Calculated properties

| formula | space group | method | result | measured |
|---|---|---|---|---|
| Si2Te | Cmcm | r²SCAN+rVV10 | crystallographic density Dx 3.93 g/cm^3; energy above the lowest-energy combination of other phases 53 meV atom⁻¹; E_coh 4.05 eV atom⁻¹; DOS at EF 0.08 per eV per atom | - |
| beta-mercuric sulfide | - | r²SCAN+rVV10 | crystallographic density Dx 7.54 g/cm^3; energy above the lowest-energy combination of other phases 42 meV atom⁻¹; E_coh 2.11 eV atom⁻¹; DOS at EF 0.00 per eV per atom | density 7730 kg/m³ (β, 298 K), cohesive energy 95 kcal/mol (four-coordinate structure) |
| Nb3Sb2Te5 | No. 217 | DFT-r2SCAN | crystallographic density Dx 7.96 g/cm^3; energy above the lowest-energy combination of other phases 6 meV atom⁻¹; E_coh 4.04 eV atom⁻¹ | - |
| Ba2C12HF | No. 187 | DFT-r2SCAN | crystallographic density Dx 3.98 g/cm^3; energy above the lowest-energy combination of other phases 7 meV atom⁻¹; E_coh 6.68 eV atom⁻¹; DOS at EF 0.18 per eV per atom | - |
| Al6Ba3Si2O16 | No. 5 | DFT-r2SCAN | crystallographic density Dx 3.63 g/cm^3; E_coh 6.31 eV atom⁻¹ | - |
| Bi2Ge3Se6 | No. 8 | r²SCAN+D4 | crystallographic density Dx 6.47 g/cm^3; energy above the lowest-energy combination of other phases 35 meV atom⁻¹ | - |
| TcMo2 | No. 131 | r²SCAN+rVV10 | crystallographic density Dx 10.52 g/cm^3; energy above the lowest-energy combination of other phases 36 meV atom⁻¹; E_coh 6.15 eV atom⁻¹; DOS at EF 0.92 per eV per atom | - |
| SnZnLi2Te4 | No. 82 | r²SCAN+rVV10 | crystallographic density Dx 4.75 g/cm^3; energy above the lowest-energy combination of other phases 2 meV atom⁻¹; E_coh 2.95 eV atom⁻¹ | - |
| BiNdNa3 | No. 129 | BEEF-vdW | crystallographic density Dx 3.50 g/cm^3; DOS at EF 0.52 per eV per atom | - |
| Co2Na2GeO6 | No. 12 | DFT-r2SCAN | crystallographic density Dx 4.89 g/cm^3; E_coh 4.64 eV atom⁻¹ | - |
| Ir3ScTe2 | No. 164 | r²SCAN+D4 | crystallographic density Dx 12.51 g/cm^3; energy above the lowest-energy combination of other phases 575 meV atom⁻¹; DOS at EF 0.53 per eV per atom | - |
| NbTi6CN6 | No. 194 | DFT-r2SCAN | crystallographic density Dx 5.80 g/cm^3; energy above the lowest-energy combination of other phases 30 meV atom⁻¹; E_coh 6.79 eV atom⁻¹; DOS at EF 0.37 per eV per atom | - |